First-principles data

Crystal & Symmetry & Case & Functional & Remark & Result \\
\hline
Rb4Se3S & P3m1 & - & MS2 & - & hole conductivity effective mass (directional harmonic mean) 1.234 m0 \\
Sn3N4 (tin nitride) & Pnma & - & LDA & doubtful & hole conductivity effective mass (directional harmonic mean) 1.663 m0 \\
LiZn2InO4 & I-42m & - & PBEsol & - & hole conductivity effective mass (directional harmonic mean) 0.615 m0; Hill shear modulus 31.79 GPa; polycrystalline Young's modulus (Hill) 86.49 GPa; elastic constant C11 116.5 GPa; elastic constant C12 94.26 GPa \\
Sc2InAl2GaN6 & Pm & - & r²SCAN & doubtful & hole conductivity effective mass (directional harmonic mean) 0.593 m0 \\
CaMgSe2 & R3m & - & r²SCAN & - & hole conductivity effective mass (directional harmonic mean) 0.442 m0; energy difference ΔE with respect to the R-3m phase 81.15 meV per atom \\
Zn6SSe5 & P3m1 & - & PBEsol & - & hole conductivity effective mass (directional harmonic mean) 0.288 m0; Hill shear modulus 28.93 GPa; polycrystalline Young's modulus (Hill) 75.80 GPa; elastic constant C11 107.3 GPa; elastic constant C12 50.60 GPa \\
CaZn7O8 & P3m1 & - & MN12-L & - & hole conductivity effective mass (directional harmonic mean) 0.557 m0 \\
CsRbK2CdAs2 & R3m & - & BLYP & - & hole conductivity effective mass (directional harmonic mean) 1.439 m0 \\
AgAlSiTeSe3 & P1 & - & PBEsol & doubtful & hole conductivity effective mass (directional harmonic mean) 1.273 m0 \\
ZnCd4Se5 & I-4 & - & LDA & - & hole conductivity effective mass (directional harmonic mean) 0.102 m0 \\
Tl3SO4F & P-43m & - & PBEsol & - & hole conductivity effective mass (directional harmonic mean) 0.945 m0 \\
ScAl4N5 & I-4m2 & - & MS0 & - & hole conductivity effective mass (directional harmonic mean) 1.327 m0 \\
CuAgWS4 & I222 & - & r2SCAN+rVV10 & - & hole conductivity effective mass (directional harmonic mean) 0.967 m0; maximum phonon frequency at Γ (simulation cell) 457.3 cm-1; mixing energy relative to Cu2WS4 and Ag2WS4 in the I-42m structure -6.275 meV per atom \\
Li2Zn2AsP & Cm & - & r²SCAN & - & hole conductivity effective mass (directional harmonic mean) 0.219 m0; maximum phonon frequency at Γ (simulation cell) 342.1 cm-1; mixing energy relative to LiZnAs and LiZnP in the P63mc structure 3.504 meV per atom \\
HfSn2S6 & R-3 & - & r2SCAN+D3(BJ) & - & hole conductivity effective mass (directional harmonic mean) 0.716 m0 \\
Ca3VO4 & P2/c & - & HISS & doubtful & hole conductivity effective mass (directional harmonic mean) 3.924 m0 \\
Cs2PdTe2 & Immm & - & mBEEF & - & hole conductivity effective mass (directional harmonic mean) 0.875 m0 \\
Cd2Si2P3As & C2 & - & r2SCAN+D3(BJ)-ATM & - & hole conductivity effective mass (directional harmonic mean) 0.259 m0 \\
Na2SrPbI6 & R3 & - & PBEsol & - & hole conductivity effective mass (directional harmonic mean) 1.606 m0; Hill shear modulus 5.02 GPa; polycrystalline Young's modulus (Hill) 13.62 GPa; elastic constant C11 21.12 GPa; elastic constant C12 12.31 GPa \\
K2Mg2AsP & P21/m & 2 + 2 superlattice & rMGGAC & doubtful & hole conductivity effective mass (directional harmonic mean) 0.816 m0 \\
Cs2ScInI4Br2 & P-1 & - & PBEsol & doubtful & hole conductivity effective mass (directional harmonic mean) 0.600 m0 \\
SrSnP2O8 & P-3 & - & BLYP & - & hole conductivity effective mass (directional harmonic mean) 2.004 m0 \\
AgZn2GaS4 & I-42m & - & HSE06 & - & hole conductivity effective mass (directional harmonic mean) 0.632 m0 \\
Rb2LuGaBr5Cl & P1 & - & PBEsol & doubtful & hole conductivity effective mass (directional harmonic mean) 0.733 m0 \\
Lu2Hf2O5Se2 & I4/mmm & - & vdW-DF-C09 & - & hole conductivity effective mass (directional harmonic mean) 0.483 m0 \\
KTlPdCl3Br & Pm & - & vdW-DF3-opt2 & - & hole conductivity effective mass (directional harmonic mean) 1.353 m0; maximum phonon frequency at Γ (simulation cell) 317.8 cm-1; mixing energy relative to Tl2PdCl3Br and K2PdCl3Br in the Amm2 structure 1.618 meV per atom \\
MgAl2GeN4 & I-4 & - & HLE17 & doubtful & hole conductivity effective mass (directional harmonic mean) 1.736 m0 \\
In2Al4P3As3 & P3m1 & - & OFR2 & - & hole conductivity effective mass (directional harmonic mean) 0.258 m0 \\
MgAg2SiS4 & I-4 & - & EV93 & - & hole conductivity effective mass (directional harmonic mean) 1.261 m0 \\
NaInBr4 & I-4 & - & LDA & doubtful & hole conductivity effective mass (directional harmonic mean) 1.405 m0 \\
Ca3MgC8 & Immm & - & r²SCAN & doubtful & hole conductivity effective mass (directional harmonic mean) 1.404 m0 \\
CsAgC2 & P4/mmm & - & PBEsol & doubtful & hole conductivity effective mass (directional harmonic mean) 0.820 m0 \\